Simulation summary

At the HSE level, Hg<sub>2</sub>O (space group P3<sub>1</sub>21, no. 152) shows a theoretical smallest direct gap of 1.30 eV.
According to HSE, Ba3In2O6 (space group I4/mmm) has a theoretical smallest direct gap of 2.89 eV, a theoretical density of 6.44 g/cc and an energy relative to competing phases of -7 meV/atom.
According to HSE, Hg<sub>2</sub>Sb<sub>4</sub>O<sub>5</sub>Br<sub>4</sub> (space group C2/c, no. 15) has a theoretical smallest direct gap of 3.10 eV.
At the HSE06+D3 level, AlBr<sub>3</sub> (space group R-3, no. 148) shows a theoretical smallest direct gap of 5.17 eV, a theoretical density of 4.26 g/cc and an energy relative to competing phases of -353 meV/atom. Measurements on AlBr3 (P21/c) find a density of 3.21 g/cm³ (298 K).
According to HSE, TbCuTe<sub>2</sub> (space group P3m1, no. 156) (remark: 4f levels left out) has a theoretical smallest direct gap of 2.07 eV.
According to HSE06+D3, GaSeCl (space group Pnnm, no. 58) has a theoretical smallest direct gap of 3.75 eV, a theoretical density of 4.15 g/cc and an energy relative to competing phases of -33 meV/atom. When GaSeCl (phase not stated) is measured, the density is 3.54 g/cm³.
According to HSE, Cs<sub>3</sub>HgBr<sub>5</sub> (space group I4/mcm, no. 140) has a theoretical smallest direct gap of 3.55 eV and a bandgap calculated with spin–orbit coupling (SOC) of 3.41 eV.
At the HSE level, olivine-type Mg<sub>2</sub>SnSe<sub>4</sub> shows a theoretical smallest direct gap of 2.37 eV.
According to HSE, Na2TiBr6 (space group R-3) has a theoretical smallest direct gap of 2.65 eV.
At the HSE level, MgNH (space group P4/nmm, no. 129) shows a theoretical smallest direct gap of 3.21 eV.
According to HSE, ordered CaSe<sub>0.5</sub>S<sub>0.5</sub> (space group R-3m, no. 166) has a theoretical smallest direct gap of 3.97 eV, a theoretical density of 3.22 g/cc and an energy relative to competing phases of 8 meV/atom.
According to HSE, ordered Hg<sub>0.25</sub>Zn<sub>0.75</sub>Se (space group Pmm2, no. 25) has a theoretical smallest direct gap of 1.53 eV and a bandgap calculated with spin–orbit coupling (SOC) of 1.44 eV.
According to HSE, Cs<sub>2</sub>TeF<sub>6</sub> (space group Fm-3m, no. 225) has a theoretical smallest direct gap of 5.55 eV.
According to r²SCANh, SrMg2Cl6 (space group P-31m) has a theoretical smallest direct gap of 7.02 eV and a theoretical density of 2.55 g/cc.
According to r²SCAN, ZnP<sub>2</sub>S<sub>4</sub> (space group Cc, no. 9) has a theoretical smallest direct gap of 1.83 eV.
According to HSE, NH<sub>4</sub>Li<sub>2</sub>Be<sub>2</sub>F<sub>7</sub> (space group Pnma, no. 62) has a theoretical smallest direct gap of 9.78 eV.